Computed values

Ag2CuAsS4 (I-42m), (102) surface plane by r2SCAN+rVV10 -> surface energy γ 0.46 J m-2
BaBe2N2 (I4/mcm), (001) surface by r²SCAN -> surface energy γ 0.84 J m-2